DFT results

Formula, Symmetry, Functional, G-modulus [GPa], Modulus of elasticity [GPa], measured
chalcopyrite CdSiAs2, -, r²SCAN+rVV10, 34, 89, -
Ta2NbMn3, "P-3m1, no. 164", DFT-r2SCAN, 121, 311, -
InSbTe3, "R3m, no. 160", r²SCAN+rVV10, 11, 29, -
Na4NbO5, "P-1, no. 2", DFT-r2SCAN, 42, 103, -
TiNi, "Cc, no. 9", DFT-r2SCAN, 38.8, 107, "TiNi (austenite, Pm-3m): Young's modulus 83 GPa (approximate); TiNi (phase not stated): shear modulus 27 GPa (parent (austenite) phase)"
MnZrNbN2, "P4/nmm, no. 129", DFT-r2SCAN, 116, 295, -
TiMo6Se6S2, "R-3, no. 148", DFT-r2SCAN, 36, 93, -
Mn2Fe2Co, "R-3m, no. 166", DFT-r2SCAN, 58, 153, -
Nb3N, "C2/m, no. 12", DFT-r2SCAN, 88, 232, -
Ti4Cr2AlC5, P63/mmc, DFT-r2SCAN, 146, 352, -
Sr3Co2Ni4P6, "Immm, no. 71", DFT-r2SCAN, 39, 102, -
LiSr3OsO6, R-3c, DFT-r2SCAN, 57, 145, -
K3P11, Pbcn, r²SCAN+rVV10, 6, 15, -
Co2BeB, P-6m2, DFT-r2SCAN, 108, 274, -
LaF3, "Pmmn, no. 59", DFT-r2SCAN, 31, 83, "LaF3 (P-3c1): shear modulus 46 GPa, Young's modulus 120 GPa"
CsFeO2, P21, DFT-r2SCAN, 22, 56, -
BaOs2O6, "P-31m, no. 162", DFT-r2SCAN, 36, 96, -
Cr2V3N3, "I4/mmm, no. 139", DFT-r2SCAN, 161, 387, -
LaBiFe2O6, "R3, no. 146", DFT-r2SCAN, 64, 166, -
Ti3FeCo2N, "Fd-3m, no. 227", DFT-r2SCAN, 116, 290, -
ScRuAs, "P-62m, no. 189", DFT-r2SCAN, 89, 228, -
NiPd5Tl2H, P4/mmm, DFT-PBEsol, 48, 132, -
Co2Ni6Cu2H5, "R-3m, no. 166", DFT-r2SCAN, 70, 189, -
KVO3, "Pbcm, no. 57", r²SCAN+rVV10, 15, 39, -
K3MoN3, "Cmcm, no. 63", DFT-r2SCAN, 27, 70, -
MgMo2O7, "Pa-3, no. 205", DFT-r2SCAN, 22, 53, -
Cr3Al2C, P4132, DFT-r2SCAN, 101, 240, -
Tl3FeI5, Pmma, r²SCAN+U+rVV10, 9, 23, -
FeSn4, P4/mmm, DFT-r2SCAN, 37, 91, -
Ni3GaAl3, "Ia-3d, no. 230", DFT-r2SCAN, 94, 234, -
Cr4TcMn5H10, "P4/m, no. 83", DFT-r2SCAN, 79, 191, -
BaCoF4, "Cmc21, no. 36", r²SCAN+U, 26, 69, -